First-principles data

formula, case, theory, remark, "E_seg at the most stable segregation site, relative to a substitutional site in bulk NiAl (negative if bound) [eV]"
Mo substituting for Ni at the Σ3 (112)[1-10] symmetric tilt grain boundary in NiAl with the CsCl structure, solute coverage of one atom per 0.80 nm², RPBE, not checked against measurements, -0.28